tetragonal Al2 Co1 Ru2 (001) in I4/mmm, slab thickness = 14.0 Å by GGA-PBEsol → net magnetization 0.53 μB/atom
monoclinic Al4 As8 Ga1 In3 in Pm, point defect Va_Al[0] (site 1 of 4), 32 atoms per supercell by PBEsol+D3(BJ) (remark: doubtful) → total magnetization of the cell 1.017 μB
cubic Ge2 Ir1 (110) in Fm-3m, slab thickness = 12.5 Å by r²SCAN → surface energy σ 1.11 J/m²
trigonal Mg3 Ru1 Zn8 in P3m1, point defect Sn_Mg (next to 1 Mg, 3 Ru and 12 Zn), 1/9 substitution by r2SCAN+SOC → substitutional energy 1.25 eV
triclinic Nb3 S5 in P1, point defect Ta_Nb (site 3 of 6), 1/12 substitution by GAM (remark: doubtful: it includes the strain energy of another functional's geometry) → substitutional energy 0.20 eV
monoclinic Al4 Cu2 Ti3 (110) in C2/m, slab thickness = 11.2 Å by GGA-PBEsol → surface energy σ 2.11 J/m²
Al2 O7 Si2, (010)-oriented film, thickness ≈ 12 Å, indices referred to the ordered cell, In substituted for the outermost Al by GGA-PBEsol → mean distance to the closest neighbouring atom 1.687 Å, vertical distance between the top and bottom atoms 11.32 Å, d_NN between a substituted site and the rest of the film 1.974 Å
Sr2Ti2Bi2OF2 in I4/mmm by r2SCAN+SOC → calculated bandgap energy 0.00 eV